Computed values

| crystal | space group | functional | lowest optical phonon at the zone centre (negative if imaginary) [cm⁻¹] |
|---|---|---|---|
| tetragonal CaFe₂PAs | I4mm | DFT-PBE | 171.9 |
| monoclinic TiVCo₂Si₂ | P2₁/m | PET-OMat-S (machine-learned potential) | 134.8 |
| β-InSe | P6₃/mmc | PBE+D3(BJ) | 17.96 |
| rhombohedral MgGeN₂ | R3m | DFT-PBEsol | 150.9 |
| MgZn4S4Se | R3m | PET-MAD-S 1.6 (machine-learned potential) | 41.62 |
| tetragonal TiNbRu₂ | P4/mmm | PET-OMat-S (machine-learned potential) | 136.2 |
| Hf2ZrMoC4 | C2/m | PET-OMat-S (machine-learned potential) | 113.4 |
| orthorhombic CoNiGeSi | Pmc2₁ | DFT-PBEsol | 126.2 |
| monoclinic HfSnS₂Se₂ | Pm | PBE+D3(BJ) | 50.98 |
| monoclinic CoPdSi₂ | P2₁ | MACE-MPA-0 (machine-learned potential) | 81.58 |
| monoclinic CoCu | C2/m | MEAM (force field) | 145.3 |
| MoGeSi | P21/m | PET-OMat-S (machine-learned potential) | 110.5 |
| orthorhombic W₂MoSi₆ | C222 | DFT-PBEsol | 156.0 |
| monoclinic Mg₂Zn₂STe₃ | Cm | PET-OMAD-S (machine-learned potential) | 39.20 |
| monoclinic In₃Se₂S | Cm | PET-OMAD-S+D3(BJ) (machine-learned potential) | 37.36 |
| trigonal CoPtNi | P3m1 | EAM (force field) | 82.12 |
| orthorhombic PtAuSn₈ | C222 | DFT-PBEsol | 39.77 |
| InAl4 | I4/mmm | PET-OMat-S (machine-learned potential) | 32.49 |
| tetragonal Hf₃TiC₂N₂ | P4mm | DFT-PBE | 107.3 |
| orthorhombic Nb₂W₃ | Fmmm | MACE-MPA-0 (machine-learned potential) | 62.36 |
| trigonal SbPbAsO₆ | P312 | DFT-PBE | 72.94 |
| trigonal ScCu₂InO₄ | P-3m1 | DFT (LDA) | 45.41 |
| MoCrAl | I4mm | DFT-PBEsol | 205.9 |
| Ta2NbSi6 | C222 | SevenNet-l3i5 (machine-learned potential) | 107.8 |
| rhombohedral Bi₄Te₂Se | R-3m | SevenNet-0 (machine-learned potential) | 13.86 |
| monoclinic BaSnO₂ | P2₁/c | SevenNet-l3i5 (machine-learned potential) | 33.34 |
| hexagonal TaSiC₂ | P6₃mc | MACE-MPA-0 (machine-learned potential) | 52.47 |
| BaCa5 | C2/m | DFT-PBE | 52.97 |
| monoclinic FePd₂Ni₄ | C2/m | EAM (force field) | 90.38 |
| rhombohedral HgSnCO | R3m | DFT-PBE | 33.46 |
| rhombohedral CdZn₄S₄Se | R3m | Stillinger-Weber (force field) | 46.16 |
| orthorhombic CoCuAl₂ | Pmn2₁ | PET-OMat-S (machine-learned potential) | 96.46 |